Simulation summary

Zn at the Σ17 (410)[001] symmetric tilt grain boundary in fcc Cu (substituting for Cu, 3.79 solute atoms per nm²) was studied in LAK + Landauer transport (remark: the same calculation in r2SCAN missed its lab check on pure metals' clean boundaries; may not be converged), where its ΔRA relative to the clean boundary equals -0.012 fΩ m², its resistance–area product (RA) equals 0.121 fΩ m², its ⟨R⟩, average electron reflection probability equals 12.1 % and its ballistic Landauer conductance per unit area equals 0.9966 ×10¹⁵ S/m².